Simulation summary

According to MACE-MPA-0 (machine-learned potential), trigonal MoVRuC (P-3m1) has a G_VRH of 74.11 GPa, a Young's modulus E in the Hill approximation of 197.8 GPa, a C11 of 318.9 GPa, a C12 of 140.9 GPa, a C13 of 143.0 GPa and a C33 of 302.9 GPa.
According to HSE, orthorhombic MgTiCu4 (Cmmm) (on the lattice of MgTiAu4) has a computed E_gap of 0.00 eV.
According to r²SCAN, tetragonal Cu2HgPbS4 (I-42m) (on the lattice of Cu2HgGeS4) (remark: without LO-TO splitting) has a highest Γ-point phonon frequency of 351 cm-1.
According to r2SCAN+SOC, triclinic Cu2InBTe2Se2 (P1) (remark: doubtful: it includes the strain energy of another functional's geometry) has a heat of formation of -0.20 eV atom⁻¹.
At the r²SCAN level, α-NaFeO2-type SrHfN2 (R-3m) shows a mean atomic volume of 14.2 Å³ per atom.
At the HSE level, tetragonal NaCuHgSnS4 (I-4) shows a computed E_gap of 1.31 eV.
According to GGA-PBEsol, orthorhombic ordered Sc0.25Ga0.25Al0.5N (Cmmm) (+1% biaxial strain in the (100) plane) has a mean atomic volume of 9.5 Å³ per atom.
According to MACE-MPA-0 (machine-learned potential), monoclinic ordered Al0.25In0.25Ga0.5Sb0.75As0.25 (Cm) has a mean atomic volume of 29.6 Å³ per atom.
According to TM, monoclinic Sr2AgAuO4 (C2/m) has a me* of 0.32 m0.
At the PET-OMat-S (machine-learned potential) level, tetragonal LaHfIr2 (P4/mmm) shows a G_VRH of 43.86 GPa, a Young's modulus E in the Hill approximation of 119.2 GPa, a C11 of 196.8 GPa, a C12 of 100.0 GPa, a C13 of 105.0 GPa and a C33 of 268.6 GPa.
According to r²SCAN, La2Fe3MoC4 (C222) has a mass density of 7.421 g/cm3, an average nearest-neighbor distance ⟨dNN⟩ of 2.146 Å, a length of lattice vector a of 4.965 Å, a length of lattice vector b of 10.69 Å, a length of lattice vector c of 4.971 Å and an avg. distance from Fe to its 4 NNs of 1.961 Å.
At the GAM level, rhombohedral MgCaSe2 (R3m) (remark: without LO-TO splitting) shows a highest Γ-point phonon frequency of 273 cm-1.